[DFT (PBEsol)] InZnPd4Sc2 (space group C2/m), C2/m ordering: density of states within about 0.4 eV of the Fermi level = 0.548 states/eV per atom, energy relative to the R-3m order = -2.505 meV/atom
[DFT (PBEsol)] Al7CoTa2Ti2 (space group Imm2): density of states within about 0.4 eV of the Fermi level = 0.592 states/eV per atom, spin polarisation near the Fermi level = -2.09 %, largest spin moment on one atom = 0.463 μB